Simulation summary

formula; case; theory; remark; stable charge q between the valence and conduction band edges of a-InGa3Zn2O8 [e]
Ga_i near the a-Al2O3/a-InGa3Zn2O8 interface; depth of 5.2 Å in amorphous Al2O3 from interface 2, 4 O neighbor(s) in charge state +3, 1 O neighbor(s) in charge state +1; HISS; "one site in one model; shallow levels aren't counted"; 3